Calculated properties

Sr₂HfS₄(100) surface [Pbam], 7.3-Å-thick slab / rev-vdW-DF2 (remark: doubtful: it includes the strain energy of another functional's geometry) / surface energy γ 1.01 J/m²
alpha-Cs₂CdI₄ [P2₁/m], Au_Cd center, 1 of 4 replaced / PBEsol / energy of substitution 2.27 eV
CsMo₃S₃(0001) surface [P6₃/m], 8.8-Å-thick slab / r2SCAN / surface energy γ 0.92 J/m²
stannite Cu2CdGeSe4 [I-42m] / HSE06 / absorption edge at α = 10 μm⁻¹ 1.877 eV / reflectance (589 nm) 33.41 % / 589 nm refractive index 3.477 / imaginary part of the refractive index at 589 nm 0.918 / 193 nm refractive index 2.140 / imaginary part of the refractive index at 193 nm 1.714
Sc₄AgIn₂Ga [R3̄m] / r2SCAN / ΔEf -0.50 eV atom⁻¹
ZrMnPt₂ [I4̄m2] / HSE06 / DOS within ~0.2 eV of EF 0.265 states/eV per atom / spin polarization P close to the Fermi level -5.41 % / largest local spin magnetic moment μ_spin 4.197 μB
Ru2AlSi [P4/mmm], (110) surface, 4.1 Å film / HSE06 / DOS within ~0.2 eV of EF 0.351 states/eV per atom
Y3Sc5N8 [Cm], S substituting for N (site 4 of 8), 1 in 16 / HSE06 / theoretical largest Eg near the Fermi energy 0.882 eV / theoretical E_LUMO − E_HOMO 0.000 eV